crystal, case, theory, remark, "low-frequency dielectric constant for E ⊥ c, clamped cell", "static dielectric constant parallel to c at constant strain, ε∥^S"
wurtzite Al0.75Sc0.25N with Be on 4.17% of the cation sites and O on 4.17% of the anion sites, "stress-free, one quasi-random Al34Sc12Be2N46O2 cell", r2SCAN, -, 8.98, 12.08
wurtzite AlN with Gd on 8.33% of the cation sites, "(0001) film at +3% biaxial strain, one quasi-random Al44Gd4N48 cell", r2SCAN, not checked against measurements, 9.23, 11.11
"zinc- and tin-codoped wurtzite AlN, with 4.17% and 4.17% of cation sites occupied, respectively", "zero stress, one Al₄₄Zn₂Sn₂N₄₈ special quasirandom structure (SQS)", r²SCAN+rVV10, -, 8.06, 9.50
wurtzite AlN alloyed with Sc at 16.7% of the cation sites, "(0001) film, -2% epitaxial strain, one Al₄₀Sc₈N₄₈ SQS supercell", LDA, not checked against measurements, 8.75, 10.58
"indium- and lutetium-codoped wurtzite AlN, with 8.33% and 8.33% of cation sites occupied, respectively", "zero stress, one Al₄₀In₄Lu₄N₄₈ special quasirandom structure (SQS)", LDA, -, 8.83, 10.55
wurtzite ZnO alloyed with Be at 8.33% of the cation sites, "(0001) film, -2% epitaxial strain, one Zn₄₄Be₄O₄₈ SQS supercell", r²SCAN+rVV10, not checked against measurements, 8.33, 9.03
wurtzite ZnO with Li on 25% of the cation sites and In on 25% of the cation sites, "stress-free, one quasi-random Zn24Li12In12O48 cell", r2SCAN, not checked against measurements, 10.40, 13.57
wurtzite AlN with Ca on 8.33% of the cation sites and Zr on 8.33% of the cation sites, "(0001) film at +1% biaxial strain, one quasi-random Al40Ca4Zr4N48 cell", r2SCAN, not checked against measurements, 9.20, 11.64